- Al5As3Se3 (Pmm2, orthorhombic): r2SCANh static permittivity 9
- CuGaGeS4 (I-4, tetragonal): r²SCAN static permittivity 10
- thorium nitride chloride (P4/nmm, tetragonal): r²SCAN static permittivity 23
- Ca2InRuO6 (C2/m, monoclinic): r2SCAN, with HSE06's ε∞ static permittivity 26
- Al17O21N3 (P1, triclinic): r2SCANh static permittivity 9
- Mg2SeS (P-4m2, tetragonal): r2SCAN+rVV10 static permittivity 6
- orthorhombic zinc silicon nitride: HSE06 static permittivity 9
- Mg2HgS3 (Fdd2, orthorhombic): r2SCAN+rVV10 static permittivity 9
- Cd3BeSe4 (I-42m, tetragonal): r²SCAN static permittivity 10
- Li2TiN2 (P-3m1, trigonal): r²SCAN static permittivity 153
- CuInGeSe4 (I-4, tetragonal): r2SCAN+rVV10 static permittivity 11
- FeGeSbO6 (P42nm): r2SCAN+U, with HSE06's ε∞ static permittivity 14